{"compound": "(100)-oriented TiSiNbGe3 surface", "space_group": "C2", "system": "thickness t = 6.4 Å", "method": "mBEEF", "N(E) within ~0.2 eV of E_F [states/eV per atom]": 0.512}